Simulation summary

Within RPBE at r2SCAN's lattice, the V_O-N_O associate in cuprite (cuprous oxide) (charge -1, Cs but nearly C3v symmetry) (remark: the structure may be metastable in r2SCAN) is found to have a mean N–Cu distance (defect N to 4 Cu neighbours) of 1.804 Å.